the elementary step SiH$_{2}$Cl$_{2}$* → SiH$_{2}$Cl* + Cl* at the Co/Si-terminated (100) surface of CoSi was studied in rev-vdW-DF2 (remark: it probably has a faster way to split), where its Si-Cl bond length in the transition state (breaking bond) equals 2.92 Å, its magnitude of the TS imaginary frequency with the slab atoms held fixed equals 36 1/cm, its net adsorbate charge at the transition state from Bader analysis equals -0.44 e and its ZPVE correction to the forward barrier height equals -0.01 eV.
*SiCl → *Cl + *Si on TiSi$_{2}$(111) (C54 phase, Si-terminated) was studied in rev-vdW-DF2, where its Si-Cl bond length in the transition state (breaking bond) equals 2.59 Å, its magnitude of the TS imaginary frequency with the slab atoms held fixed equals 132 1/cm, its net adsorbate charge at the transition state from Bader analysis equals -0.48 e and its ZPVE correction to the forward barrier height equals -0.03 eV.